First-principles data

amorphous In-Ga oxide (In:Ga = 1:1), In atom (bonded to 5 O; to 4 O without the defect; 3.41 Å from the defect) at an O vacancy (charge +2; the missing O was bonded to 1 In and 2 Ga; nearest metals In at 2.2 Å, Ga at 2.4 Å, Ga at 2.8 Å, In at 2.9 Å and In at 3.4 Å) by r2SCAN meta-GGA (remark: such values missed their lab check, which had only other elements; a learned potential made the glass; includes a lasting rearrangement of the glass) => quadrupole coupling C_Q of ¹¹⁵In 285 MHz, field-gradient asymmetry η 0.62
amorphous In2O3, In atom (with a share of the trapped electrons; neighbours O at 2.18, 2.25, 2.25 and 2.26 Å; nearest metal In at 3.08 Å; 1.91 Å from the defect) at an O vacancy with one H 3.8 Å away (charge -1; as H on metal; the missing O was bonded to 3 In; the metals nearest to the vacant site are In at 1.8 Å, In at 1.9 Å, In at 2.2 Å, In at 3.5 Å and In at 3.5 Å) by r2SCAN meta-GGA (remark: such values missed their lab check, which had only other elements; a learned potential made the glass; it may ionize in a larger cell; metals trap two of the electrons, and in HSE06 such forms are almost never as stable as charge +1; the sign means little, as η is near 1) => quadrupole coupling C_Q of ¹¹⁵In 208 MHz, field-gradient asymmetry η 0.87
amorphous In-Zn oxide (In:Zn = 5:1), In atom (bonded to 5 O at 2.10 to 2.21 Å), defect-free, quenched sample 3 by r2SCAN with semicore states (remark: such values missed their lab check, which had only other elements; a learned potential made the glass) => quadrupole coupling C_Q of ¹¹⁵In 172 MHz
amorphous indium gallium zinc oxide with an atomic ratio of In:Ga:Zn = 10:1:1, In atom (bonded to 6 O; to 5 O without the defect; 2.03 Å from the defect) at an O vacancy (charge +2; the missing O was bonded to 4 In; nearest metals In at 2.0 Å, In at 2.2 Å, In at 2.3 Å, In at 2.3 Å and Ga at 3.4 Å) by HSE06 on r2SCAN geometries (remark: such values missed their lab check, which had only other elements; a learned potential made the glass) => quadrupole coupling C_Q of ¹¹⁵In -122 MHz
amorphous In-Ga oxide (In:Ga = 2:1), In atom (bonded to 5 O; 2.89 Å from the defect) at an O vacancy (charge +2; the missing O was bonded to 2 In and 1 Ga; nearest metals In at 2.0 Å, In at 2.1 Å, Ga at 2.4 Å, In at 2.9 Å and Ga at 3.4 Å) by HSE06 on r2SCAN geometries (remark: such values missed their lab check, which had only other elements; a learned potential made the glass; includes a lasting rearrangement of the glass) => quadrupole coupling C_Q of ¹¹⁵In 406 MHz
amorphous indium gallium zinc oxide with an atomic ratio of In:Ga:Zn = 1:2:1, In atom (bonded to 6 O; 3.04 Å from the defect) at interstitial H (charge +1; as a hydroxyl; nearest metals Ga at 2.4 Å, Ga at 2.5 Å, In at 2.6 Å, Ga at 2.7 Å and In at 3.0 Å) by r2SCAN meta-GGA (remark: such values missed their lab check, which had only other elements; a learned potential made the glass) => quadrupole coupling C_Q of ¹¹⁵In 412 MHz, field-gradient asymmetry η 0.69
amorphous indium-zinc oxide (2:1 In:Zn), In atom (bonded to 6 O; 3.76 Å from the defect) at interstitial H (charge +1; as a hydroxyl; nearest metals In at 2.6 Å, Zn at 2.6 Å, In at 2.7 Å, In at 2.7 Å and In at 3.0 Å) by r2SCAN meta-GGA (remark: such values missed their lab check, which had only other elements; a learned potential made the glass; includes a lasting rearrangement of the glass) => quadrupole coupling C_Q of ¹¹⁵In -198 MHz, field-gradient asymmetry η 0.82
amorphous indium gallium zinc oxide with an atomic ratio of In:Ga:Zn = 1:1:2, In atom (bonded to 6 O; 2.82 Å from the defect) at interstitial H (charge -1; as a hydroxyl; nearest metals Ga at 2.3 Å, Ga at 2.4 Å, In at 2.8 Å, In at 2.8 Å and Zn at 2.9 Å) by LAK on r2SCAN geometries (remark: such values missed their lab check, which had only other elements; a learned potential made the glass; it may ionize in a larger cell; metals trap two of the electrons, and in HSE06 such forms are almost never as stable as charge +1; includes a lasting rearrangement of the glass) => quadrupole coupling C_Q of ¹¹⁵In -83 MHz
amorphous indium gallium zinc oxide with an atomic ratio of In:Ga:Zn = 3:1:1, In atom (bonded to 6 O; 3.15 Å from the defect) at interstitial H (charge -1; as H on metal; nearest metals In at 1.8 Å, In at 1.9 Å, In at 3.1 Å, In at 3.3 Å and Ga at 3.4 Å) by r2SCAN meta-GGA (remark: such values missed their lab check, which had only other elements; a learned potential made the glass; usually not the lowest form at this charge) => quadrupole coupling C_Q of ¹¹⁵In -246 MHz, field-gradient asymmetry η 0.87
amorphous indium gallium zinc oxide with an atomic ratio of In:Ga:Zn = 2:3:1, In atom (bonded to 6 O; 3.90 Å from the defect) at an O vacancy holding one H (charge +1; as H on metal; the missing O was bonded to 2 In and 2 Ga; nearest metals In at 2.1 Å, Ga at 2.2 Å, Ga at 2.4 Å, In at 2.5 Å and Zn at 2.9 Å) by LAK on r2SCAN geometries (remark: such values missed their lab check, which had only other elements; a learned potential made the glass) => quadrupole coupling C_Q of ¹¹⁵In -264 MHz
amorphous indium-gallium oxide (1:5 In:Ga), In atom (bonded to 4 O and 1 H; to 4 O without the defect; 1.92 Å from the defect) at an O vacancy with one H 2.8 Å away (charge -1; as H on metal; the missing O was bonded to 3 Ga; the metals nearest to the vacant site are Ga at 1.5 Å, Ga at 1.7 Å, Ga at 2.2 Å, Ga at 3.2 Å and Ga at 3.3 Å) by r2SCAN meta-GGA (remark: such values missed their lab check, which had only other elements; a learned potential made the glass; metals trap two of the electrons, and in HSE06 such forms are almost never as stable as charge +1) => quadrupole coupling C_Q of ¹¹⁵In 260 MHz, field-gradient asymmetry η 0.82
amorphous In-Ga-Zn oxide (In:Ga:Zn = 2:1:2), In atom (bonded to 4 O; 2.99 Å from the defect) at interstitial H (charge -1; as H on metal; nearest metals Zn at 1.6 Å, Ga at 2.9 Å, In at 3.0 Å, Zn at 3.0 Å and In at 3.5 Å) by HSE06 on r2SCAN geometries (remark: such values missed their lab check, which had only other elements; a learned potential made the glass; usually not the lowest form at this charge) => quadrupole coupling C_Q of ¹¹⁵In -331 MHz
amorphous indium gallium zinc oxide with an atomic ratio of In:Ga:Zn = 5:1:6, In atom (bonded to 5 O; to 4 O without the defect; 2.82 Å from the defect) at interstitial H (charge -1; as a hydroxyl; nearest metals Zn at 2.5 Å, Zn at 2.6 Å, Ga at 2.7 Å, In at 2.7 Å and In at 2.8 Å) by LAK on r2SCAN geometries (remark: such values missed their lab check, which had only other elements; a learned potential made the glass; it may ionize in a larger cell; metals trap two of the electrons, and in HSE06 such forms are almost never as stable as charge +1; includes a lasting rearrangement of the glass) => quadrupole coupling C_Q of ¹¹⁵In 135 MHz
amorphous indium-gallium oxide (3:1 In:Ga), In atom (bonded to 5 O at 2.09 to 2.19 Å), defect-free quenched configuration #7 by LAK on r2SCAN geometries (remark: such values missed their lab check, which had only other elements; a learned potential made the glass) => quadrupole coupling C_Q of ¹¹⁵In 194 MHz
amorphous In-Ga-Zn oxide (In:Ga:Zn = 2:1:3), In atom (neighbours O at 2.07, 2.12, 2.12 and 2.19 Å; H at 1.77 Å; nearest metal Zn at 2.86 Å; 1.77 Å from the defect) at interstitial H (charge -1; as H on metal; nearest metals In at 1.8 Å, Zn at 2.4 Å, Zn at 2.5 Å, In at 2.8 Å and Zn at 3.0 Å) by HSE06 on r2SCAN geometries (remark: such values missed their lab check, which had only other elements; a learned potential made the glass; usually not the lowest form at this charge) => quadrupole coupling C_Q of ¹¹⁵In -389 MHz, field-gradient asymmetry η 0.67
amorphous indium-zinc oxide (1:2 In:Zn), In atom (bonded to 6 O; to 5 O without the defect; 2.66 Å from the defect) at interstitial H (charge +1; as a hydroxyl; nearest metals Zn at 2.3 Å, Zn at 2.5 Å, In at 2.7 Å, In at 2.7 Å and In at 2.7 Å) by LAK on r2SCAN geometries (remark: such values missed their lab check, which had only other elements; a learned potential made the glass) => quadrupole coupling C_Q of ¹¹⁵In 282 MHz